First-principles data

With mBEEF, we obtain for In6N4PAs (space group P3m1, no. 156) ((0001) in-plane biaxial strain of -1%) a half-trace of the in-plane stress tensor (compression negative) of -1.686 GPa.
Calculations on the calcium palladium oxide CaPd4O8 (space group R-3m, no. 166) ((0001) in-plane biaxial strain of +3%) with r²SCAN yield a half-trace of the in-plane stress tensor (compression negative) of 6.774 GPa.